According to r2SCAN+rVV10 with HSE06 band edges, R-3 La4Ti3O12(0001) on Fm-3m PbTe(111) has a valence offset (film less substrate) of -2.45 eV.
At the r2SCAN+rVV10 with HSE06 band edges level, a Si3Ge (112) [diamond structure (110)]/rhombohedral MoS2 (0001) junction shows a valence offset (film less substrate) of 0.22 eV and a conduction offset (film less substrate) of -0.37 eV.
At the r2SCAN+rVV10 with HSE06 band edges level, a cubic C (100)/PtS (101) junction shows a valence offset (film less substrate) of -0.30 eV and a conduction offset (film less substrate) of 3.44 eV.
At the r2SCAN+rVV10 with HSE06 band edges level, a MgPdF6 (01-12)/Ag2GeO3 (010) junction shows a valence offset (film less substrate) of -2.96 eV and a conduction offset (film less substrate) of 0.04 eV.
At the r2SCAN+rVV10 with HSE06 band edges level, I41/a SrWO4(112) on I-42d CuAlSe2(101) shows a valence offset (film less substrate) of -3.44 eV and a conduction offset (film less substrate) of 0.20 eV.
According to r2SCAN+rVV10 with HSE06 band edges, a SrTiO3 (110)/InGaN2 (100) [wurtzite (11-20)] junction has a valence offset (film less substrate) of -1.64 eV and a conduction offset (film less substrate) of 0.10 eV.
According to r2SCAN+rVV10, P-4m2 AlInAs2(112) [zincblende (110)] on I-42d ZnSnAs2(110), fit 2 (remark: not checked against measurements) has a valence offset (film less substrate) of -0.27 eV and a conduction offset (film less substrate) of 0.58 eV.
At the r2SCAN+rVV10 with HSE06 band edges level, a ZnSnP2 (110)/AlGaAs2 (112) [zincblende (110)] junction, fit 3 (remark: not checked against measurements) shows a valence offset (film less substrate) of -0.09 eV and a conduction offset (film less substrate) of -0.13 eV.
At the r2SCAN+rVV10 with HSE06 band edges level, a Tb2O2Te (101)/Al4C3 (0001) junction (remark: 4f levels left out) shows a valence offset (film less substrate) of 0.42 eV and a conduction offset (film less substrate) of 0.04 eV.
At the r2SCAN+rVV10 with HSE06 band edges level, an YOF (0001)/CsICl2 (01-12) junction shows a valence offset (film less substrate) of -0.72 eV and a conduction offset (film less substrate) of 2.74 eV.
According to r2SCAN+rVV10, a ZnSiAs2 (100)/Si3Ge (110) [diamond structure (100)] junction, fit 2 (remark: not checked against measurements) has a valence offset (film less substrate) of 0.05 eV and a conduction offset (film less substrate) of 0.92 eV.
At the r2SCAN+rVV10 with HSE06 band edges level, R-3 CaPdF6(01-12) on Pna21 ZnGeN2(010) shows a valence offset (film less substrate) of -2.13 eV and a conduction offset (film less substrate) of -0.96 eV.
At the r2SCAN+rVV10 with HSE06 band edges level, a Ca3PN (110)/ZnSe (110) junction shows a valence offset (film less substrate) of 2.04 eV and a conduction offset (film less substrate) of 1.32 eV.
At the r2SCAN+rVV10 with HSE06 band edges level, a cubic GeTe (100)/CaTe (100) junction shows a valence offset (film less substrate) of 0.81 eV and a conduction offset (film less substrate) of -0.93 eV.
According to r2SCAN+rVV10 with dielectric-dependent hybrid r2SCAN band edges, a BeS (110)/BAs (110) junction has a valence offset (film less substrate) of -2.90 eV.
According to r2SCAN+rVV10 with dielectric-dependent hybrid r2SCAN band edges, a ZnO (11-20)/GaP (100) junction (remark: this method missed its lab check) has a valence offset (film less substrate) of -1.96 eV and a conduction offset (film less substrate) of -0.91 eV.
At the r2SCAN+rVV10 with HSE06 band edges level, a ScTaO4 (110)/ScNiSb (110) junction shows a valence offset (film less substrate) of -5.07 eV and a conduction offset (film less substrate) of 0.36 eV.
According to r2SCAN+rVV10 with HSE06 band edges, a CaIr2P2 (0001)/Er2O2Se (0001) junction (remark: 4f levels left out) has a valence offset (film less substrate) of 0.67 eV and a conduction offset (film less substrate) of -1.63 eV.
According to r2SCAN+rVV10 with HSE06 band edges, a Sb2S3 (100)/V2Se9 (110) junction has a valence offset (film less substrate) of -0.46 eV and a conduction offset (film less substrate) of -0.20 eV.
According to r2SCAN+rVV10 with HSE06 band edges, a hexagonal MoS2 (0001)/Nb2Se9 (010) junction has a valence offset (film less substrate) of 0.23 eV and a conduction offset (film less substrate) of 0.18 eV.
According to r2SCAN+rVV10 with HSE06 band edges, a RbN3 (101)/ZrSiO4 (110) junction has a valence offset (film less substrate) of 1.35 eV and a conduction offset (film less substrate) of 0.42 eV.
At the r2SCAN+rVV10 with HSE06 band edges level, a SrBi2Ta2O9 (100)/CuBr (100) junction shows a valence offset (film less substrate) of -2.60 eV and a conduction offset (film less substrate) of -1.06 eV.
At the r2SCAN+rVV10 with HSE06 band edges level, a Nd2O2Se (0001)/rhombohedral CuAlO2 (01-12) junction (remark: 4f levels left out) shows a valence offset (film less substrate) of 0.10 eV and a conduction offset (film less substrate) of -0.41 eV.
According to r2SCAN+rVV10 with HSE06 band edges, P-4m2 AlInAs2(100) [zincblende (110)] on Pca21 ZrO2(110) has a valence offset (film less substrate) of 3.42 eV and a conduction offset (film less substrate) of -0.68 eV.